DFT results

orthorhombic LiLuO₂ (Pnma, No. 62) by r2SCAN => ρ_calc 7.53 g/cc, signed distance to the hull of all other phases (positive above) -27 meV per atom, E_coh per atom 6.04 eV per atom
orthorhombic Gd₃PbPt₂Y₂ (Fmm2, No. 42) by r2SCAN => ρ_calc 9.69 g/cc, signed distance to the hull of all other phases (positive above) 8 meV per atom, E_coh per atom 5.24 eV per atom, total density of states (TDOS) at E_F 0.84 per eV per atom
tetragonal Ga₃Zr(112) surface (I4/mmm, No. 139) by r2SCAN => E_vac − E_F 3.81 eV
tetragonal ClIO₂Y₂ (P4mm, No. 99) by r2SCAN+rVV10 => magnetic moment per atom 0.00 μB/atom
cubic Ag₂LaLu (Fm-3m, No. 225) by r2SCAN => magnetic moment per atom 0.00 μB/atom
hexagonal La₃Sb₅Ti(10-10) surface (P6₃/mcm, No. 193) by r2SCAN+rVV10 => E_vac − E_F 3.32 eV
diamond (111) terminated with 2/3 H and 1/3 OH under −2% strain by VASP (HSE06) => ionisation energy 4.36 eV
orthorhombic AlB₃Fe₃Ga (Cmcm, No. 63) by r2SCAN => magnetic moment per atom 0.00 μB/atom